* YAG (Y3Al5O12), Br dopant on an O site: HSE nearest-neighbor Br-Al distance (charge state +1) 2.31 Å, bromine displacement from the lattice site in the +1 charge state 0.35 Å, nearest-neighbor Br-Al distance (charge state 0) 2.30 Å, bromine displacement from the lattice site in the 0 charge state 0.29 Å, nearest-neighbor Br-Al distance (charge state -1) 2.40 Å, bromine displacement from the lattice site in the -1 charge state 0.38 Å
* InGaZnO4 (amorphous, quench rate = 3 K/ps), Ga atom (neighbours O at 1.75, 1.77 and 1.78 Å; nearest metal Ga at 3.07 Å; 2.72 Å from the defect) at an O vacancy (charge +2; the missing O was bonded to 1 Ga and 2 Zn; nearest metals Zn at 2.2 Å, Ga at 2.7 Å, Zn at 2.8 Å, Zn at 3.0 Å and Ga at 3.5 Å): r²SCAN (remark: such values missed their lab check; a learned potential made the glass; includes a lasting rearrangement of the glass) nuclear quadrupole coupling constant C_Q of ⁷¹Ga 62.0 MHz, asymmetry ηQ of the quadrupole coupling tensor 0.17
* the reaction CoCp2* → Co(Cp)* + (Cp)* on Co/Si-terminated CoSi(100) precovered with 14.1 Si per nm², 1.56 nm² cell: r2SCAN+rVV10//rev-vdW-DF2 (remark: the same calculation in rev-vdW-DF2 missed its lab check on clean surfaces' barriers; the energy of spin polarization is rev-vdW-DF2's; DFT didn't follow the whole path; the slab's lower magnetic state isn't used; may be off by tenths of an eV, from the treatment of spin) Ea from the adsorbed reactant 1.59 eV
* dimer-reconstructed Ge(100)-(2×1) surface with each dimer atom capped by one Br, etch step F(g) → F (on its neighbour Ge), with none of the surface's bonds parted (the first reaction of F• near the Ge-Ge back bond of (*Ge)2GeBr2; once the site has reacted with 1 Br2), 1.28 nm² cell: rev-vdW-DF2//r2SCAN+rVV10 (remark: not checked against measurements; includes the strain of a crowded layer; its electronic state is in doubt; one ligand starts as a bridge to another atom) product energy with respect to the separated reactants -3.20 eV
* Si-I, substitutional Ge dopant adjacent to a substitutional Zn dopant, net spin 1 μB at charge -1 and 0 μB at charge -2: HSE configuration coordinate displacement ΔQ for the -1/-2 transition 1.53 amu^½ Å, maximum ionic displacement between the -1 and -2 charge states 0.10 Å
* gaseous butanal, C atom (bonded to 2 H and 2 C; C-C 1.52 Å), isolated molecule: all-electron r2SCAN ΔSCF on r2SCAN+rVV10 geometries XPS chemical shift of C 1s vs. C bonded to 4 H in CH4(g) 0.02 eV
* H abstraction from adsorbed BHOC(CF3)(CHC(CF3)(O)), giving BOC(CF3)(CHC(CF3)(O))* + H*, on Rh(100): optB88-vdW//rev-vdW-DF2 (remark: not checked against measurements) reaction energy at infinite separation of the adsorbed species -0.78 eV
* amorphous In-Ga-Zn oxide (In:Ga:Zn = 2:1:2), In atom (bonded to 5 O; 3.30 Å from the defect) at an O vacancy holding one H (charge +1; as H on metal; the missing O was bonded to 1 In, 1 Ga and 1 Zn; nearest metals Ga at 1.7 Å, In at 2.3 Å, Zn at 2.4 Å, In at 3.3 Å and Zn at 3.3 Å): HSE06 on r2SCAN geometries (remark: such values missed their lab check, which had only other elements; a learned potential made the glass) C_Q(¹¹⁵In) -131 MHz
* uncovered (111) face of CoSi2 with a terminal silicon–cobalt–silicon trilayer, C atom (in C4CoO4; bonded to O and Co, and to Co and Si of the surface) of reacted Co2(CO)8 (split into 2 × C4CoO4 (on Co and Si)), coverage 0.91 per nm²: RPBE ΔSCF on r2SCAN+rVV10 geometries (remark: not checked against measurements; other products may be lower) core-level C 1s binding-energy shift (relative to C bonded to O and Co in gaseous Co2(CO)8, a mean over 6 such atoms, after adding the adsorbate-free surface's work function) -2.95 eV
* the reaction Ru(PhEt)(chd)* + O* → Ru(cyclo[C(CHCH3)CHCHCHCHCH])(chd)* + OH* on Ru(10-11), PhEt: ethylbenzene, chd: 1,3-cyclohexadiene: harmonic transition-state theory on rev-vdW-DF2 (remark: this method missed its lab check on barriers; an adsorbate's ring lies on the surface, and has nearly left its metal) log₁₀(k_−1/s⁻¹), reverse step, per site with θ = 1 for each reacting adsorbate, T = 300 °C -25.4
* CH3CH2OH adsorbed on Ir(111) precovered with 2.9 CH2CHCH2 per nm², 1.03 nm² cell: rev-vdW-DF2 sum of net atomic Bader charges over the adsorbate -0.06 e, adsorbate-induced work function change 0.31 eV, highest harmonic vibrational frequency of the adsorbate 3328 1/cm
* zinc blende ZnSe in F-43m, Ga dopant on a Zn site, charge +1, no free-carrier scattering, 1e20 defects/cm³: HSE06 (partly with r2SCAN force constants) + T-matrix and Boltzmann transport (remark: the same calculation in r2SCAN missed its lab check on dopants that give free carriers; the defect's scattering is probably a little low) phonon thermal conductivity at room temperature with defect-induced force-constant changes but no mass difference 16.2 W/m·K
* gas-phase Ir(C2H4)(acac) + CH3CH2I oxidative addition yielding Ir(C2H4)(C2H5)(acac)I, acac: acetylacetonate: ωB97M-V//ωB97X-D3(BJ) (remark: this method missed its lab check on activation energies; backside and radical paths weren't searched) ΔH‡(298 K) relative to separated reactants on the singlet surface -41.2 kJ mol⁻¹
* Zr(NH2)2Cl2 + NH3 → Zr(NH2)3Cl + HCl (gas-phase protonolysis): collision-limit rate theory on PW6B95-D3(BJ)//ωB97X-D3(BJ) (remark: the same calculation in ωB97M-V missed its lab check on rates; no saddle was found, and the real rate may be far lower) upper limit to log₁₀ k at 100 °C (high-pressure limit, k in cm³ molecule⁻¹ s⁻¹) -23.4, upper limit to log₁₀ k at 200 °C (high-pressure limit, k in cm³ molecule⁻¹ s⁻¹) -20.4, upper limit to log₁₀ k at 300 °C (high-pressure limit, k in cm³ molecule⁻¹ s⁻¹) -18.4, upper limit to log₁₀ k at 400 °C (high-pressure limit, k in cm³ molecule⁻¹ s⁻¹) -17.0
* WC in P-6m2, vacancy-mediated migration of Ca, on W's site, paired with a vacancy of W: r²SCAN Bader charge on Ca at the saddle point 1.24 e, μ(Ca) at the transition state 0 μ_B, saddle-point relaxation volume 6.9 Å^3, minimum Ca-C distance at the transition state 2.26 Å, minimum Ca-W distance at the transition state 2.85 Å
* m-HfO2, S dopant on an O site adjacent to a F interstitial, charge 0, spin 1/2, on the O site with 3 Hf at a mean 2.08 Å, about C1 symmetry, nucleus: Hf with 6 O at 2.12 to 2.31 Å, 1 F at 2.24 Å and 1 S at 2.45 Å, 2.45 Å from the atom with the most spin: r2SCAN on HSE06 geometries (remark: this charge is never the stable one; the isotropic part lacks core polarization) ¹⁷⁷Hf Fermi contact hyperfine interaction 13.8 MHz, axial part (A∥ − A_iso)/2 of the ¹⁷⁷Hf hyperfine tensor 2.18 MHz
* amorphous Si3N4 with 4.3 NH2/nm² and 4.3 NH/nm², band of the symmetric N-H stretch of weakly hydrogen-bonded NH2 bonded to Si (mixed with the symmetric N-H stretch of weakly hydrogen-bonded NH2 bonded to Hf and Si; one mode per cell) at the reacting site after the step N-H* + HfCl4 → N-HfCl3* + HCl, 1.2 nm² cell: rev-vdW-DF2 (remark: such values missed their lab check in r2SCAN+rVV10; one small patch, and a learned potential made the glass; the product may have lower forms) harmonic frequency ω 3325 1/cm
* Ru at the Σ9 (114)[1-10] symmetric tilt grain boundary in bcc W, substituting for W, 4.69 solute atoms per nm²: r2SCAN + Landauer transport (remark: this method missed its lab check on pure metals' clean boundaries; the functionals differ widely on the added resistance; may not be converged) impurity-induced excess boundary resistance (resistance × area) -0.010 fΩ m², specific resistance 1.31 fΩ m², 1 − T̄ (T̄ = mean electron transmission probability) 53.3 %, areal Landauer conductance 0.4063 ×10¹⁵ S/m²
* amorphous Ga-Zn-O with Ga:Zn = 2:1, O atom (neighbours Ga at 1.89 Å (which has 4 O), Ga at 1.91 Å (4 O), Zn at 2.11 Å (4 O), Zn at 2.20 Å (4 O)), defect-free, quenched sample 2, 1 eV broadening, energy scale calibrated to ZnO's measured peak: LAK with a full core hole on r2SCAN geometries (remark: not checked against measurements; a learned potential made the glass) cross section at the 1st of 2 maxima in the O K-edge NEXAFS spectrum 1.43 Mb, cross section at the 2nd of 2 maxima in the O K-edge NEXAFS 0.79 Mb
* bare Cu(111), O atom (bonded to C; O-C 1.14 Å; one of 2 alike) of intact adsorbed Co2(CO)8, coverage 1.14 per nm²: PBEsol ΔSCF on r2SCAN+rVV10 geometries (remark: its lab check passed, but had no case like this; at best metastable, as a reacted form is lower; a charge-transfer final state, so the main line may lie higher) O 1s binding energy (referenced to the Fermi level, calibrated to one measured line) 533.36 eV
* gas-phase dissociative ionization e⁻ + MgCp(vinyl) → Mg(vinyl) + Cp⁺ + 2 e⁻: PBE0-D3(BJ)//ωB97X-D3(BJ) (remark: not checked against measurements) thermochemical onset at 0 K 11.74 eV
* Si–O bond scission in aqueous SiF3-OSiF3, a molecular model of SiO2, by H2O with the aid of H3PO4, 3 further explicit waters, etchant at 1 mol/L, associative path: PBE0-D3(BJ)/SMD//B3LYP-D4 (remark: this method missed its lab check; in ωB97M-V/SMD it lies below a neighboring minimum, so is no barrier from that side) relative Gibbs energy of TS2 (2 H transfers, 25 °C, separated reactants = 0) -4.1 kJ mol⁻¹
* zinc blende SiC, In dopant on a C site, charge +1, 2 unpaired electrons, no free-carrier scattering, 1e20 defects/cm³: PBEsol (partly with r2SCAN force constants) + T-matrix and Boltzmann transport (remark: the same calculation in r2SCAN missed its lab check on dopants that give free carriers; the defect's scattering is probably a little low; leaves out scattering by the defect's spin or reorientation; may not be converged in the phonon mesh; rough, as its electronic state depends on the k-points) lattice thermal conductivity (LTC) at T = 200 K 160 W/m·K, lattice thermal conductivity (LTC) at T = 400 K 111 W/m·K, lattice thermal conductivity (LTC) at T = 600 K 86.2 W/m·K
* centrosymmetric orthorhombic (Pbcn) HfO2 with Mg dopants on 3.12% and W dopants on 3.12% of the metal sites, stress-free, one quasi-random Hf30MgWO64 cell: r2SCAN+rVV10 (remark: not checked against measurements) energy relative to the polar o-phase (Pca2_1) 47.3 meV per formula unit